rev-vdW-DF2 gives CaPbCl4 [C2/m] a computed band-gap energy of 3.55 eV. r²SCAN gives In6WO12 [R-3] (+2.4% uniaxial strain parallel to [0001]) a unit cell dimension a of 9.464 Å, a c-axis lattice parameter of 9.188 Å, a ρ of 7.443 g cm⁻³, an average nearest-neighbour interatomic distance of 2.020 Å, a shortest In–neighbor distance in the first coordination shell of 2.069 Å and a maximum distance from In to its first-shell neighbors of 2.308 Å. As measured, unstrained In6WO12 (rhombohedral, R-3) has a = 9.48, c = 8.941 Å (powder, X-ray diffraction). SevenNet-0 (machine-learned potential) gives BaMgCu2P2 [P-3m1] a mean atomic volume of 19.1 Å^3/atom. r²SCAN gives InGa3Al4N8 [P3m1] (at a pressure of 12 GPa) an orientationally averaged effective hole mass (harmonic average) of 0.847 mₑ. PET-OMat-S+D3(BJ) (machine-learned potential) gives Cd3Zn3S2Te4 [Pm] a formation energy from the elements of -0.45 eV per atom. TASK gives Hg3SnTe3S [Cm] an electronic DOS in a window of about ±0.4 eV centered on the Fermi energy of 0.235 states/eV per atom. PBEsol+SOC gives HfZrIr2Co2In2 [P-4m2] ((001) plane strained biaxially by -1.6%) a computed band-gap energy of 0.00 eV. PET-OMat-S (machine-learned potential) gives Al5HfN6 [C2/m] an isotropic shear modulus μ (Hill approximation) of 159.6 GPa, a Young's modulus (Voigt–Reuss–Hill average) of 386.4 GPa, a Poisson's ratio νH in the Hill approximation of 0.210, a polycrystalline longitudinal sound velocity of 8.515 km s⁻¹, a polycrystalline transverse sound velocity of 5.158 km s⁻¹ and a θD^el of 811.0 K.